S8 Ti1 V1 Zr2 (space group P2/m), chlorine at the sulfur position (site 4 of 4), site fraction 1/16 | SOGGA | density of states within about 0.4 eV of the Fermi level: 0.316 states/eV per atom | spin polarisation near the Fermi level: 72.94 % | net spin moment of the cell: 3.003 μB | largest spin moment on one atom: 1.564 μB
B2 Pb1 Se4 (space group I422), (100) face, film 11.1 angstroms in thickness | PBEsol | electron affinity: 3.90 eV
Ca8 Mg4 Sr1 (space group I4/mmm) | PBEsol | density of states within about 0.4 eV of the Fermi level: 1.037 states/eV per atom | shear modulus (Hill average): 9.52 GPa | Young's modulus (Hill average): 24.86 GPa | elastic constant C11: 42.19 GPa | elastic constant C12: 8.41 GPa | elastic constant C13: 13.77 GPa
titanium aluminum carbide 312 (space group P63/mmc), gold at the aluminum position, doped with 25% gold | optB88-vdW | density of states within about 0.4 eV of the Fermi level: 0.391 states/eV per atom